DFT results

CsLiMgS2 in I-4m2, (100) surface, 8.3 Å film by HSEsol → calculated band gap 3.91 eV
Pt₂Si in #157, Sn at the Pt position (Sn_Pt) (11-fold site), substitution level 1/18 by optB86b-vdW → density of states within about 0.4 eV of the Fermi level 0.248 states/eV per atom
Fe₃O₄ in #141 by HSE06 → largest spin moment on one atom 4.148 μB [measured: Fe3O4 (Fd-3m): ordered moment 4 μB (powder, for Fe, 298 K, A (tetrahedral) site, room temperature uncertain)]
Rb2PuCl6 in P-3m1 by PBEsol → lattice constant a 7.233 Å, lattice constant c 5.883 Å
AcOCl in #129, neutral vacancy on the Cl sublattice (V_Cl), relative to the pure elements, supercell of 24 atoms by r2SCAN → formation energy 4.80 eV
Ti₃Ta₂C₄ in #12, Nb at the Ta position (Nb_Ta), substitution level 1/6 by PBEsol → substitution energy 0.11 eV
1T-NbTe₂, Bi at the Nb position (Bi_Nb), 25% Bi doping by rev-vdW-DF2 → density of states within about 0.4 eV of the Fermi level 0.632 states/eV per atom
NpO₂ in #225, (110) facet, 7.5 Å thick layer by HSE06 → magnetic moment 1.00 μB/atom